Relaxed structures from a DFT study of Mo at the coincidence interface of W(001) with TiN(001)

They can include metastable forms and reference structures, such as a clean host or a free molecule. Learned potentials proposed many of the starting structures, and made any amorphous part.

A periodic cell (MoN36Ti36W70), relaxed in r2SCAN with the first 26 atoms held:
143
Lattice="6.3378 6.3378 0 -6.3378 6.3378 0 -0.3245 -0.1591 23.2528" pbc="T T T"
N -2.118 2.062 18.87
N -2.119 6.201 18.91
Ti 0.068 2.067 19.05
Ti -2.116 4.141 18.964
Ti 2.026 4.206 18.97
Ti -4.272 6.193 19.004
Ti 0.036 6.19 19.003
Ti 2.041 8.398 19.037
Ti 0.068 10.536 18.996
N -4.201 4.13 19.093
N -0.037 4.132 19.072
Ti 4.22 6.175 19.131
N -6.37 6.317 19.1
N 2.133 6.314 19.102
N -4.193 8.297 19.132
N -0.04 8.288 19.119
Ti -2.117 8.389 19.137
N -2.12 10.441 19.359
W -0.519 0.673 21.23
W -3.765 3.986 21.232
W -0.496 3.985 21.228
W 2.596 7.008 21.234
W -3.68 7.329 21.275
W -0.574 7.338 21.261
W 2.849 3.907 21.353
W -0.785 10.265 21.368
W -0.223 0.974 1.13
W -3.387 4.135 1.12
W -0.238 4.134 1.121
W -3.405 7.287 1.141
W -0.216 7.288 1.137
W 2.937 7.314 1.132
W 2.928 4.138 1.153
W -0.214 10.476 1.156
W 1.349 2.548 2.705
W -1.814 2.553 2.683
W -4.981 5.718 2.709
W -1.815 5.713 2.687
W 1.353 5.719 2.704
W 4.523 5.727 2.724
W -1.814 8.884 2.74
W 1.361 8.887 2.708
W -0.232 0.964 4.288
W -3.401 4.134 4.285
W -0.229 4.134 4.292
W 2.939 4.134 4.295
W -3.403 7.3 4.299
W -0.23 7.304 4.29
W 2.937 7.305 4.297
W -0.232 10.472 4.296
W -1.817 2.548 5.854
W 1.356 2.547 5.871
W -4.992 5.719 5.886
W -1.817 5.721 5.853
W 1.356 5.721 5.87
W 4.517 5.718 5.898
W -1.821 8.889 5.903
W 1.347 8.887 5.885
W -0.233 0.963 7.446
W -3.403 4.134 7.436
W 2.934 4.134 7.447
W -0.232 7.304 7.446
W -0.242 10.47 7.444
W -0.221 4.135 7.45
W -3.41 7.3 7.469
W 2.928 7.307 7.47
W -1.801 2.573 8.996
W -1.803 5.696 8.994
W 1.333 2.558 9.069
W -5.007 5.696 9.08
W 1.333 5.71 9.067
W 4.504 5.732 9.09
W -1.835 8.872 9.093
W 1.331 8.912 9.08
Mo -3.052 4.134 10.547
W 2.825 4.135 10.544
W -0.242 10.471 10.534
W -0.303 1.166 10.559
W -0.303 7.098 10.561
W -3.454 7.16 10.575
W 2.886 7.444 10.576
N -0.04 1.971 12.563
N -2.163 4.132 12.555
Ti -0.026 4.132 12.58
N 2.149 4.131 12.605
N -0.04 6.292 12.566
Ti -2.095 2.063 12.683
Ti -2.096 6.203 12.688
Ti 2.037 6.175 12.693
N -4.179 6.314 12.667
N 2.159 8.29 12.666
Ti -4.302 8.426 12.692
N -0.007 10.469 12.688
Ti -4.289 4.131 12.777
Ti -6.29 6.175 12.79
N 4.243 6.208 12.829
N -2.094 8.392 12.838
Ti 0.05 8.424 12.786
Ti -2.063 10.468 12.812
Ti -0.009 2.016 14.735
Ti -2.125 4.132 14.733
N -0.007 4.133 14.692
Ti -0.011 6.249 14.746
N -2.109 2.031 14.785
N -4.224 4.133 14.81
Ti 2.113 4.132 14.8
N -2.109 6.233 14.79
N 2.1 6.238 14.821
N -6.339 6.253 14.848
Ti -4.189 6.28 14.788
Ti 4.196 6.283 14.787
Ti -2.142 8.322 14.795
Ti 2.147 8.324 14.78
N -4.239 8.366 14.825
N -0.001 8.352 14.849
N -2.118 10.47 14.879
Ti -0.009 10.469 14.859
N 0.008 2.027 16.909
Ti -4.214 4.12 16.903
N -2.112 4.133 16.878
Ti -0.019 4.12 16.872
N 2.106 4.132 16.916
N -0.002 6.243 16.897
N -4.229 6.251 16.914
N 2.1 8.356 16.922
N -0.006 10.47 16.95
Ti -2.107 1.984 16.962
N 4.223 6.227 16.972
Ti -6.369 6.281 16.96
Ti -2.113 6.295 16.951
Ti 2.134 6.269 16.966
Ti -0.039 8.344 16.976
Ti -4.201 8.359 16.988
N -2.116 8.376 16.983
Ti -2.121 10.461 17.015
W -2.133 2.384 22.721
W -2.131 5.564 22.725
W 1.024 5.551 22.749
W 1.017 2.394 22.765
W -5.291 5.551 22.755
W 4.2 5.59 22.841
W 1.052 8.734 22.768
W -2.134 8.704 22.904

A periodic cell (MoN36Ti36W70), relaxed in r2SCAN with the first 26 atoms held:
143
Lattice="6.3378 6.3378 0 -6.3378 6.3378 0 -0.3245 -0.1591 23.2528" pbc="T T T"
N -2.118 2.062 18.87
N -2.119 6.201 18.91
Ti 0.068 2.067 19.05
Ti -2.116 4.141 18.964
Ti 2.026 4.206 18.97
Ti -4.272 6.193 19.004
Ti 0.036 6.19 19.003
Ti 2.041 8.398 19.037
Ti 0.068 10.536 18.996
N -4.201 4.13 19.093
N -0.037 4.132 19.072
Ti 4.22 6.175 19.131
N -6.37 6.317 19.1
N 2.133 6.314 19.102
N -4.193 8.297 19.132
N -0.04 8.288 19.119
Ti -2.117 8.389 19.137
N -2.12 10.441 19.359
W -0.519 0.673 21.23
W -3.765 3.986 21.232
W -0.496 3.985 21.228
W 2.596 7.008 21.234
W -3.68 7.329 21.275
W -0.574 7.338 21.261
W 2.849 3.907 21.353
W -0.785 10.265 21.368
W -0.217 0.975 1.13
W -3.381 4.136 1.121
W -0.232 4.135 1.122
W -3.4 7.288 1.142
W -0.211 7.289 1.137
W 2.943 7.315 1.133
W 2.933 4.139 1.154
W -0.209 10.478 1.156
W 1.357 2.549 2.705
W -1.806 2.555 2.684
W -4.972 5.72 2.71
W -1.806 5.714 2.688
W 1.361 5.721 2.704
W 4.532 5.728 2.724
W -1.806 8.886 2.74
W 1.37 8.889 2.708
W -0.221 0.966 4.288
W -3.389 4.136 4.285
W -0.218 4.136 4.292
W 2.95 4.136 4.295
W -3.391 7.302 4.3
W -0.219 7.306 4.291
W 2.948 7.307 4.297
W -0.22 10.474 4.297
W 1.37 2.549 5.871
W -1.803 2.551 5.855
W -4.977 5.721 5.888
W -1.803 5.724 5.855
W 1.37 5.724 5.869
W 4.531 5.72 5.898
W -1.807 8.891 5.904
W 1.361 8.89 5.886
W -0.214 0.966 7.445
W -3.385 4.139 7.439
W 2.95 4.136 7.448
W -0.217 7.308 7.446
W -0.227 10.473 7.447
W -0.204 4.138 7.451
W -3.393 7.304 7.471
W 2.945 7.309 7.469
W -1.776 2.573 8.995
W -1.778 5.702 8.999
W 1.351 2.565 9.066
W -4.981 5.704 9.086
W 1.352 5.714 9.061
W 4.523 5.735 9.09
W -1.816 8.876 9.098
W 1.351 8.915 9.077
W -3.068 4.131 10.547
W 2.833 4.144 10.545
W -0.221 10.475 10.535
W -0.279 1.163 10.555
W -0.27 7.1 10.557
Mo -3.439 7.166 10.581
W 2.902 7.446 10.572
N -2.185 4.132 12.525
N -0.044 1.969 12.559
Ti -0.029 4.131 12.563
N 2.141 4.128 12.601
N -0.046 6.291 12.561
Ti -2.1 2.059 12.675
Ti -2.11 6.209 12.671
Ti 2.031 6.177 12.692
N -4.2 6.304 12.7
N 2.147 8.288 12.676
Ti -4.304 8.413 12.68
N -0.021 10.467 12.694
Ti -4.313 4.137 12.795
Ti -6.309 6.174 12.799
N 4.233 6.208 12.829
N -2.106 8.385 12.834
Ti 0.032 8.422 12.792
Ti -2.071 10.463 12.811
Ti -0.014 2.016 14.732
Ti -2.133 4.131 14.716
N -0.015 4.131 14.683
Ti -0.017 6.247 14.742
N -2.115 2.031 14.782
N -4.231 4.131 14.821
Ti 2.105 4.13 14.797
N -2.115 6.23 14.782
N 2.093 6.235 14.82
Ti -4.198 6.279 14.804
Ti 4.185 6.283 14.789
Ti -2.152 8.318 14.799
N -0.009 8.35 14.85
Ti 2.142 8.321 14.782
N -4.247 8.366 14.82
N -6.347 6.253 14.851
N -2.126 10.468 14.878
Ti -0.017 10.466 14.863
N 0.005 2.027 16.908
Ti -4.214 4.118 16.905
N -2.115 4.133 16.874
Ti -0.023 4.119 16.871
N 2.102 4.131 16.914
N -0.005 6.241 16.895
N -4.232 6.25 16.919
N 2.096 8.355 16.924
Ti -2.11 1.985 16.962
N 4.22 6.226 16.972
Ti -6.374 6.282 16.96
Ti -2.114 6.293 16.951
Ti 2.13 6.268 16.966
Ti -0.043 8.342 16.975
Ti -4.204 8.359 16.987
N -2.119 8.375 16.983
Ti -2.125 10.46 17.015
N -0.01 10.469 16.952
W -2.13 2.384 22.722
W -2.128 5.564 22.725
W 1.027 5.552 22.75
W 1.02 2.394 22.765
W -5.288 5.552 22.755
W 4.203 5.59 22.841
W 1.055 8.734 22.768
W -2.132 8.704 22.904

A periodic cell (MoN36Ti36W70), relaxed in r2SCAN with the first 26 atoms held:
143
Lattice="6.3378 6.3378 0 -6.3378 6.3378 0 -0.3245 -0.1591 23.2528" pbc="T T T"
N -2.118 2.062 18.87
N -2.119 6.201 18.91
Ti 0.068 2.067 19.05
Ti -2.116 4.141 18.964
Ti 2.026 4.206 18.97
Ti -4.272 6.193 19.004
Ti 0.036 6.19 19.003
Ti 2.041 8.398 19.037
Ti 0.068 10.536 18.996
N -4.201 4.13 19.093
N -0.037 4.132 19.072
Ti 4.22 6.175 19.131
N -6.37 6.317 19.1
N 2.133 6.314 19.102
N -4.193 8.297 19.132
N -0.04 8.288 19.119
Ti -2.117 8.389 19.137
N -2.12 10.441 19.359
W -0.519 0.673 21.23
W -3.765 3.986 21.232
W -0.496 3.985 21.228
W 2.596 7.008 21.234
W -3.68 7.329 21.275
W -0.574 7.338 21.261
W 2.849 3.907 21.353
W -0.785 10.265 21.368
W -0.216 0.973 1.13
W -3.38 4.134 1.12
W -0.231 4.132 1.122
W -3.399 7.285 1.142
W -0.21 7.287 1.137
W 2.944 7.313 1.133
W 2.934 4.137 1.154
W -0.208 10.475 1.156
W 1.358 2.545 2.705
W -1.805 2.552 2.684
W -4.971 5.716 2.709
W -1.805 5.71 2.688
W 1.362 5.717 2.704
W 4.533 5.724 2.724
W -1.805 8.882 2.74
W 1.371 8.885 2.708
W -0.22 0.961 4.288
W -3.388 4.131 4.285
W -0.217 4.131 4.292
W 2.951 4.131 4.295
W -3.39 7.297 4.299
W -0.218 7.301 4.29
W 2.949 7.302 4.298
W -0.219 10.469 4.297
W -1.801 2.544 5.856
W 1.371 2.543 5.87
W -4.976 5.714 5.886
W -1.801 5.717 5.854
W 1.371 5.718 5.87
W 4.532 5.714 5.899
W -1.805 8.885 5.903
W 1.363 8.883 5.887
W -0.216 0.959 7.445
W -3.383 4.128 7.439
W 2.952 4.132 7.448
W -0.212 7.3 7.445
W -0.226 10.466 7.447
W -0.203 4.13 7.451
W -3.392 7.296 7.468
W 2.946 7.302 7.472
W -1.775 2.566 9.002
W -1.777 5.695 8.993
W 1.353 2.554 9.063
W -4.985 5.691 9.077
W 1.352 5.702 9.065
W 4.524 5.727 9.094
W -1.814 8.869 9.093
W 1.358 8.902 9.086
W -3.068 4.138 10.547
W 2.834 4.124 10.544
W -0.22 10.466 10.535
W -0.268 1.162 10.555
W -0.278 7.1 10.557
W -3.437 7.159 10.571
Mo 2.904 7.436 10.582
N -2.185 4.132 12.525
N -0.045 1.972 12.558
Ti -0.028 4.133 12.562
N 2.142 4.134 12.601
N -0.044 6.295 12.562
Ti -2.108 2.057 12.666
Ti -2.102 6.206 12.681
Ti 2.036 6.188 12.683
N -4.191 6.315 12.677
N 2.137 8.3 12.699
Ti -4.308 8.423 12.69
N -0.02 10.471 12.694
Ti -4.313 4.124 12.795
Ti -6.308 6.178 12.797
N 4.231 6.216 12.823
N -2.104 8.392 12.837
Ti 0.03 8.425 12.794
Ti -2.07 10.474 12.812
Ti -0.014 2.018 14.731
Ti -2.133 4.132 14.716
N -0.015 4.134 14.683
Ti -0.016 6.249 14.743
N -2.115 2.034 14.777
N -4.231 4.134 14.821
Ti 2.105 4.134 14.797
N -2.115 6.233 14.787
N 2.092 6.237 14.815
N -6.347 6.256 14.849
Ti -4.195 6.283 14.791
Ti 4.186 6.287 14.792
Ti -2.153 8.323 14.796
Ti 2.139 8.325 14.795
N -4.246 8.369 14.825
N -0.009 8.353 14.853
N -2.126 10.472 14.878
Ti -0.017 10.471 14.863
N 0.004 2.029 16.907
Ti -4.215 4.121 16.905
N -2.115 4.134 16.874
Ti -0.023 4.12 16.871
N 2.102 4.133 16.914
N -0.005 6.242 16.896
N -4.232 6.252 16.915
N 2.096 8.357 16.927
Ti -2.109 1.986 16.962
N 4.22 6.228 16.972
Ti -6.373 6.283 16.958
Ti -2.115 6.294 16.951
Ti 2.131 6.269 16.965
Ti -0.044 8.344 16.977
Ti -4.204 8.36 16.987
N -2.12 8.377 16.984
Ti -2.125 10.462 17.015
N -0.01 10.471 16.952
W -2.13 2.383 22.722
W -2.128 5.563 22.725
W 1.028 5.55 22.75
W 1.02 2.393 22.765
W -5.287 5.55 22.754
W 4.204 5.589 22.841
W 1.055 8.733 22.768
W -2.131 8.703 22.904

A periodic cell (MoN36Ti36W70), relaxed in r2SCAN with the first 26 atoms held:
143
Lattice="6.3378 6.3378 0 -6.3378 6.3378 0 -0.3245 -0.1591 23.2528" pbc="T T T"
N -2.118 2.062 18.87
N -2.119 6.201 18.91
Ti 0.068 2.067 19.05
Ti -2.116 4.141 18.964
Ti 2.026 4.206 18.97
Ti -4.272 6.193 19.004
Ti 0.036 6.19 19.003
Ti 2.041 8.398 19.037
Ti 0.068 10.536 18.996
N -4.201 4.13 19.093
N -0.037 4.132 19.072
Ti 4.22 6.175 19.131
N -6.37 6.317 19.1
N 2.133 6.314 19.102
N -4.193 8.297 19.132
N -0.04 8.288 19.119
Ti -2.117 8.389 19.137
N -2.12 10.441 19.359
W -0.519 0.673 21.23
W -3.765 3.986 21.232
W -0.496 3.985 21.228
W 2.596 7.008 21.234
W -3.68 7.329 21.275
W -0.574 7.338 21.261
W 2.849 3.907 21.353
W -0.785 10.265 21.368
W -0.218 0.98 1.13
W -3.381 4.141 1.12
W -0.232 4.139 1.121
W -3.4 7.292 1.142
W -0.211 7.294 1.137
W 2.943 7.32 1.132
W 2.933 4.144 1.154
W -0.209 10.482 1.155
W -1.806 2.562 2.684
W 1.357 2.556 2.704
W -4.972 5.726 2.709
W -1.807 5.721 2.687
W 1.361 5.728 2.703
W 4.531 5.735 2.724
W -1.806 8.893 2.74
W 1.37 8.896 2.708
W -0.222 0.975 4.288
W -3.39 4.145 4.285
W -0.219 4.145 4.291
W 2.95 4.144 4.294
W -3.392 7.311 4.299
W -0.219 7.315 4.29
W 2.948 7.316 4.297
W -0.221 10.483 4.296
W -1.803 2.561 5.856
W 1.368 2.56 5.871
W -4.978 5.732 5.886
W -1.803 5.734 5.853
W 1.369 5.734 5.869
W 4.529 5.731 5.897
W -1.808 8.902 5.903
W 1.361 8.901 5.885
W -0.218 0.978 7.444
W 2.949 4.149 7.449
W -3.385 4.151 7.439
W -0.204 4.151 7.45
W -0.216 7.322 7.443
W -0.229 10.484 7.443
W -3.393 7.317 7.469
W 2.942 7.323 7.47
W -1.78 2.588 9.002
W -1.776 5.722 8.99
W 1.349 2.574 9.068
W -4.987 5.714 9.076
W 1.348 5.733 9.062
W 4.519 5.749 9.089
W -1.815 8.891 9.098
W 1.35 8.933 9.079
W -3.062 4.169 10.549
W 2.83 4.158 10.544
W -0.223 10.495 10.533
W -0.281 1.17 10.556
Mo -0.279 7.095 10.557
W -3.438 7.176 10.572
W 2.894 7.459 10.576
N -2.183 4.13 12.528
N -0.044 1.964 12.562
Ti -0.028 4.131 12.577
N 2.143 4.126 12.604
N -0.04 6.274 12.588
Ti -2.098 2.056 12.676
Ti -2.097 6.203 12.687
Ti 2.032 6.173 12.694
N -4.191 6.307 12.675
N 2.146 8.279 12.672
Ti -4.311 8.418 12.695
N -0.019 10.457 12.691
Ti -4.312 4.102 12.79
Ti -6.305 6.168 12.796
N 4.24 6.201 12.833
N -2.105 8.374 12.825
Ti 0.026 8.402 12.78
Ti -2.068 10.453 12.811
Ti -0.014 2.011 14.735
Ti -2.134 4.128 14.719
N -0.014 4.126 14.691
N -2.115 2.026 14.783
N -4.23 4.125 14.818
Ti 2.108 4.128 14.799
N -2.115 6.226 14.788
Ti -0.014 6.24 14.758
N 2.095 6.231 14.822
Ti -4.195 6.273 14.788
Ti 4.189 6.277 14.789
Ti -2.151 8.314 14.798
N -0.008 8.345 14.844
Ti 2.141 8.314 14.783
N -4.244 8.361 14.825
N -6.345 6.248 14.85
N -2.123 10.463 14.878
Ti -0.015 10.462 14.86
N 0.005 2.024 16.909
Ti -4.215 4.117 16.904
N -2.115 4.13 16.875
Ti -0.023 4.117 16.872
N 2.103 4.129 16.916
N -4.232 6.248 16.915
N -0.005 6.24 16.899
Ti -2.116 6.29 16.95
N 2.097 8.353 16.923
Ti -2.109 1.983 16.963
N 4.221 6.224 16.973
Ti -6.372 6.278 16.96
Ti 2.132 6.266 16.968
Ti -0.043 8.341 16.976
Ti -4.204 8.356 16.986
N -2.119 8.373 16.983
Ti -2.124 10.457 17.015
N -0.009 10.466 16.95
W -2.13 2.387 22.721
W -2.128 5.567 22.725
W 1.026 5.554 22.75
W 1.02 2.397 22.765
W -5.288 5.554 22.755
W 4.203 5.592 22.84
W 1.055 8.737 22.767
W -2.132 8.706 22.904

A periodic cell (MoN36Ti36W70), relaxed in r2SCAN with the first 26 atoms held:
143
Lattice="6.3378 6.3378 0 -6.3378 6.3378 0 -0.3245 -0.1591 23.2528" pbc="T T T"
N -2.118 2.062 18.87
N -2.119 6.201 18.91
Ti 0.068 2.067 19.05
Ti -2.116 4.141 18.964
Ti 2.026 4.206 18.97
Ti -4.272 6.193 19.004
Ti 0.036 6.19 19.003
Ti 2.041 8.398 19.037
Ti 0.068 10.536 18.996
N -4.201 4.13 19.093
N -0.037 4.132 19.072
Ti 4.22 6.175 19.131
N -6.37 6.317 19.1
N 2.133 6.314 19.102
N -4.193 8.297 19.132
N -0.04 8.288 19.119
Ti -2.117 8.389 19.137
N -2.12 10.441 19.359
W -0.519 0.673 21.23
W -3.765 3.986 21.232
W -0.496 3.985 21.228
W 2.596 7.008 21.234
W -3.68 7.329 21.275
W -0.574 7.338 21.261
W 2.849 3.907 21.353
W -0.785 10.265 21.368
W -0.217 0.968 1.13
W -3.38 4.129 1.12
W -0.231 4.127 1.121
W -3.399 7.28 1.141
W -0.21 7.282 1.136
W 2.943 7.308 1.132
W 2.934 4.132 1.154
W -0.208 10.47 1.155
W -1.805 2.544 2.683
W 1.358 2.538 2.704
W -4.971 5.709 2.708
W -1.806 5.703 2.687
W 1.362 5.71 2.703
W 4.532 5.717 2.724
W -1.805 8.875 2.74
W 1.37 8.878 2.708
W -0.22 0.952 4.287
W -3.389 4.121 4.285
W -0.218 4.122 4.291
W 2.951 4.122 4.294
W -3.391 7.288 4.299
W -0.219 7.292 4.29
W 2.948 7.293 4.297
W -0.22 10.46 4.296
W -1.802 2.533 5.853
W 1.37 2.532 5.87
W -4.976 5.703 5.885
W -1.802 5.706 5.855
W 1.37 5.707 5.869
W 4.531 5.702 5.898
W -1.807 8.874 5.902
W 1.361 8.872 5.885
W -0.215 0.944 7.443
W -3.384 4.116 7.438
W -0.203 4.117 7.45
W 2.951 4.118 7.449
W -0.216 7.287 7.444
W -0.228 10.454 7.443
W -3.394 7.282 7.469
W 2.946 7.287 7.47
W -1.773 2.545 8.992
W -1.781 5.678 9.001
W 1.349 2.533 9.064
W -4.987 5.672 9.079
W 1.351 5.691 9.066
W 4.526 5.711 9.095
W -1.818 8.853 9.092
W 1.353 8.891 9.076
W -3.061 4.097 10.549
W 2.832 4.109 10.544
W -0.221 10.444 10.533
Mo -0.277 1.168 10.555
W -3.446 7.144 10.575
W -0.28 7.093 10.557
W 2.906 7.425 10.573
N -2.183 4.135 12.528
N -0.039 1.99 12.584
Ti -0.027 4.133 12.578
N 2.143 4.136 12.603
N -0.044 6.3 12.566
Ti -2.095 2.064 12.681
Ti -2.099 6.21 12.681
Ti 2.028 6.183 12.697
N -4.191 6.325 12.673
N 2.147 8.298 12.674
Ti -4.306 8.428 12.692
N -0.019 10.481 12.691
Ti -4.312 4.162 12.79
Ti -6.314 6.198 12.786
N 4.231 6.228 12.813
N -2.097 8.4 12.842
Ti 0.035 8.432 12.791
Ti -2.068 10.483 12.811
Ti -0.012 2.025 14.747
Ti -2.134 4.136 14.719
N -0.014 4.139 14.691
Ti -0.016 6.254 14.746
N -2.114 2.038 14.783
N -4.23 4.141 14.818
Ti 2.108 4.136 14.799
N -2.115 6.239 14.788
N 2.095 6.243 14.821
N -6.346 6.26 14.842
Ti -4.196 6.29 14.792
Ti 4.187 6.292 14.79
Ti -2.149 8.33 14.796
Ti 2.142 8.331 14.78
N -4.244 8.374 14.826
N -0.007 8.358 14.852
N -2.123 10.478 14.878
Ti -0.015 10.475 14.86
N 0.005 2.031 16.911
Ti -4.215 4.123 16.904
N -2.115 4.137 16.875
Ti -0.023 4.123 16.871
N 2.103 4.136 16.916
N -0.005 6.246 16.897
N -4.231 6.255 16.915
N 2.097 8.36 16.923
Ti -2.111 1.989 16.961
N 4.22 6.23 16.971
Ti -6.373 6.284 16.959
Ti -2.114 6.296 16.952
Ti 2.131 6.272 16.965
Ti -0.042 8.347 16.976
Ti -4.202 8.362 16.989
N -2.118 8.379 16.984
Ti -2.124 10.464 17.016
N -0.009 10.474 16.95
W -2.13 2.38 22.721
W 1.027 5.548 22.749
W -2.128 5.56 22.725
W 1.02 2.39 22.765
W -5.288 5.548 22.754
W 4.204 5.586 22.841
W 1.055 8.731 22.768
W -2.131 8.7 22.904

A periodic cell (MoN36Ti36W70), relaxed in r2SCAN with the first 26 atoms held:
143
Lattice="6.3378 6.3378 0 -6.3378 6.3378 0 -0.3245 -0.1591 23.2528" pbc="T T T"
N -2.118 2.062 18.87
N -2.119 6.201 18.91
Ti 0.068 2.067 19.05
Ti -2.116 4.141 18.964
Ti 2.026 4.206 18.97
Ti -4.272 6.193 19.004
Ti 0.036 6.19 19.003
Ti 2.041 8.398 19.037
Ti 0.068 10.536 18.996
N -4.201 4.13 19.093
N -0.037 4.132 19.072
Ti 4.22 6.175 19.131
N -6.37 6.317 19.1
N 2.133 6.314 19.102
N -4.193 8.297 19.132
N -0.04 8.288 19.119
Ti -2.117 8.389 19.137
N -2.12 10.441 19.359
W -0.519 0.673 21.23
W -3.765 3.986 21.232
W -0.496 3.985 21.228
W 2.596 7.008 21.234
W -3.68 7.329 21.275
W -0.574 7.338 21.261
W 2.849 3.907 21.353
W -0.785 10.265 21.368
W -0.214 0.974 1.13
W -3.378 4.135 1.12
W -0.229 4.133 1.121
W -3.397 7.286 1.141
W -0.208 7.288 1.137
W 2.946 7.314 1.132
W 2.936 4.138 1.153
W -0.205 10.476 1.155
W 1.361 2.547 2.704
W -1.802 2.553 2.683
W -4.968 5.718 2.708
W -1.802 5.712 2.687
W 1.365 5.719 2.703
W 4.536 5.726 2.724
W -1.801 8.884 2.74
W 1.374 8.887 2.708
W -0.216 0.964 4.287
W -3.384 4.133 4.285
W -0.213 4.134 4.291
W 2.956 4.133 4.294
W -3.386 7.299 4.299
W -0.214 7.303 4.29
W 2.953 7.305 4.297
W -0.215 10.471 4.296
W -1.796 2.547 5.854
W 1.376 2.546 5.87
W -4.971 5.717 5.885
W -1.796 5.72 5.853
W 1.376 5.72 5.869
W 4.537 5.717 5.898
W -1.801 8.888 5.903
W 1.368 8.886 5.884
W -0.208 0.962 7.445
W -3.378 4.133 7.437
W -0.194 4.134 7.449
W 2.959 4.133 7.446
W -0.208 7.304 7.446
W -0.221 10.469 7.443
W -3.385 7.301 7.469
W 2.953 7.304 7.47
W -1.769 2.57 8.997
W -1.771 5.697 8.995
W 1.363 2.558 9.064
W -4.979 5.695 9.076
W 1.364 5.708 9.063
W 4.532 5.728 9.094
W -1.807 8.874 9.097
W 1.359 8.91 9.077
W -3.06 4.133 10.548
Mo 2.83 4.133 10.544
W -0.208 10.47 10.533
W -0.267 1.167 10.555
W -0.267 7.096 10.556
W -3.433 7.159 10.573
W 2.909 7.443 10.574
N -2.186 4.132 12.527
N -0.046 1.971 12.56
Ti -0.027 4.132 12.579
N 2.13 4.131 12.624
N -0.046 6.293 12.563
Ti -2.101 2.062 12.678
Ti -2.102 6.205 12.683
Ti 2.028 6.177 12.696
N -4.193 6.313 12.677
N 2.144 8.292 12.676
Ti -4.311 8.424 12.693
N -0.025 10.469 12.693
Ti -4.315 4.132 12.793
Ti -6.313 6.176 12.798
N 4.227 6.211 12.821
N -2.109 8.391 12.831
Ti 0.027 8.424 12.793
Ti -2.082 10.469 12.801
Ti -0.016 2.016 14.734
Ti -2.137 4.132 14.719
N -0.017 4.133 14.69
Ti -0.018 6.249 14.745
N -2.117 2.031 14.783
N -4.233 4.133 14.82
Ti 2.102 4.132 14.812
N -2.117 6.233 14.787
N 2.091 6.237 14.821
N -6.35 6.254 14.849
Ti -4.198 6.281 14.792
Ti 4.183 6.284 14.788
Ti -2.155 8.323 14.795
Ti 2.14 8.323 14.784
N -4.248 8.367 14.825
N -0.011 8.352 14.85
N -2.128 10.47 14.873
Ti -0.019 10.469 14.86
N 0.004 2.027 16.909
Ti -4.217 4.12 16.904
N -2.117 4.133 16.875
Ti -0.025 4.12 16.872
N 2.102 4.132 16.918
N -0.006 6.243 16.897
N -4.233 6.251 16.916
N 2.095 8.357 16.924
Ti -2.11 1.986 16.962
N 4.219 6.227 16.971
Ti -6.374 6.282 16.959
Ti -2.116 6.293 16.951
Ti 2.13 6.27 16.966
Ti -0.045 8.344 16.976
Ti -4.205 8.359 16.987
N -2.12 8.376 16.983
Ti -2.125 10.461 17.016
N -0.011 10.47 16.951
W -2.129 2.384 22.721
W -2.127 5.564 22.725
W 1.028 5.551 22.75
W 1.022 2.394 22.765
W -5.286 5.551 22.754
W 4.205 5.589 22.841
W 1.056 8.734 22.767
W -2.13 8.704 22.904
